NTa [#194], (11-20) in-plane biaxial strain of -0.5%
functional: r²SCAN
strain normal to the (11-20) plane: 0.315 %